Calculated properties

1. NiSb2 [Pnnm], (010) in-plane biaxial strain of -0.8%: DFT-r2SCAN d_max from Sb to its first coordination shell 2.878 Å, strain component in the direction normal to (010) 0.399 %
2. ordered GaAs0.5Sb0.5 [Pmm2], (001) in-plane biaxial strain of -2%: DFT-PBE d_max from Sb to its first coordination shell 2.664 Å, strain component in the direction normal to (001) 1.740 %
3. β-Sb2Te3 [C2/m], P = 1.5 GPa: PBE+D3(BJ) d_max from Sb to its first coordination shell 3.234 Å, volumetric change -4.028 %
4. TaSb2VO10 [Amm2], +1.5% biaxial strain in the (010) plane: DFT-PBEsol d_max from Sb to its first coordination shell 2.021 Å, strain component in the direction normal to (010) -0.362 %
5. BiSbSeTe2 [P21/m], +1.6% biaxial strain in the (010) plane: PBE+D3(BJ) d_max from Sb to its first coordination shell 3.285 Å, strain component in the direction normal to (010) -0.849 %
6. ordered AlAs0.5Sb0.5 [C222]: DFT-PBEsol d_max from Sb to its first coordination shell 2.660 Å
7. AuSn8Sb [C222], P = 4 GPa: DFT-r2SCAN d_max from Sb to its first coordination shell 3.139 Å, volumetric change -6.426 %
8. YScSb4 [Amm2], P = 1.5 GPa: DFT-PBE d_max from Sb to its first coordination shell 3.749 Å, volumetric change -2.458 %